amorphous silicon germanium oxide (Ge/(Si+Ge) = 0.36) was studied in r2SCAN meta-GGA (remark: a learned potential made the glass), where its static dielectric constant equals 4.39.
amorphous hafnium titanium oxide (Ti/(Hf+Ti) = 0.46) was studied in r2SCAN meta-GGA (remark: a learned potential made the glass), where its static dielectric constant equals 22.5.
amorphous Ge–Sb–Se (16 at.% Ge, 23 at.% Sb and 61 at.% Se) was studied in r2SCAN meta-GGA (remark: a learned potential made the glass), where its static dielectric constant equals 15.5.
amorphous In0.71W0.16Mg0.13Ox was studied in r2SCAN meta-GGA (remark: a learned potential made the glass), where its static dielectric constant equals 16.5.
Within r2SCAN meta-GGA, amorphous Zr0.54Al0.46Ox (remark: a learned potential made the glass) is found to have a static dielectric constant of 16.6.
Within r2SCAN meta-GGA, amorphous Si0.51Mg0.23Al0.21B0.05Ox (remark: a learned potential made the glass) is found to have a static dielectric constant of 5.76.
amorphous In0.56Sn0.2Mg0.19Si0.05Ox was studied in r2SCAN meta-GGA (remark: a learned potential made the glass), where its static dielectric constant equals 14.8.
Within r2SCAN meta-GGA, amorphous Sn-In-O (cation ratio Sn:In = 77:23) (remark: a learned potential made the glass) is found to have a static dielectric constant of 14.7.
Within r2SCAN meta-GGA, amorphous Al0.62Zn0.2Si0.18Ox (remark: a learned potential made the glass) is found to have a static dielectric constant of 8.00.
Within r2SCAN meta-GGA, amorphous ZrSiTaOx (Zr:Si:Ta = 78:12:10) (remark: a learned potential made the glass) is found to have a static dielectric constant of 21.4.
amorphous Sn0.4Al0.24Zr0.23In0.13Ox was studied in r2SCAN meta-GGA (remark: a learned potential made the glass), where its static dielectric constant equals 14.9.
amorphous Hf94Nb6 oxide was studied in r2SCAN meta-GGA (remark: a learned potential made the glass), where its static dielectric constant equals 18.8.
Within r2SCAN meta-GGA, amorphous Zr0.37Al0.34Ta0.29Ox (remark: a learned potential made the glass) is found to have a static dielectric constant of 16.7.
Within r2SCAN meta-GGA, amorphous AlNbTaOx (Al:Nb:Ta = 79:13:8) (remark: a learned potential made the glass) is found to have a static dielectric constant of 9.94.
Within r2SCAN meta-GGA, amorphous titanium hafnium oxide (Hf/(Ti+Hf) = 0.19) (remark: a learned potential made the glass) is found to have a static dielectric constant of 28.6.
amorphous Sn45Zn26W18Ga11 oxide was studied in r2SCAN meta-GGA (remark: a learned potential made the glass), where its static dielectric constant equals 14.0.
amorphous Zr0.47Ti0.31Hf0.11Y0.11Ox was studied in r2SCAN meta-GGA (remark: a learned potential made the glass), where its static dielectric constant equals 22.4.
Within r2SCAN meta-GGA, amorphous Al0.67Si0.25Hf0.08Ox (remark: a learned potential made the glass) is found to have a static dielectric constant of 8.13.
Within r2SCAN meta-GGA, amorphous Hf44Al28Ti28 oxide (remark: a learned potential made the glass) is found to have a static dielectric constant of 19.4.
Within r2SCAN meta-GGA, amorphous La0.47Hf0.3Al0.23Ox (remark: a learned potential made the glass) is found to have a static dielectric constant of 20.1.
Within r2SCAN meta-GGA, amorphous Si77Mg23 oxide (remark: a learned potential made the glass) is found to have a static dielectric constant of 4.63.
Within r2SCAN meta-GGA, amorphous TiPbOx (Ti:Pb = 87:13) (remark: a learned potential made the glass) is found to have a static dielectric constant of 28.9.
amorphous Ge–Si–Te (33 at.% Ge, 33 at.% Si and 34 at.% Te) was studied in r2SCAN meta-GGA (remark: a learned potential made the glass), where its static dielectric constant equals 17.3.
amorphous Zn0.53In0.34Al0.13Ox was studied in r2SCAN meta-GGA (remark: a learned potential made the glass), where its static dielectric constant equals 13.6.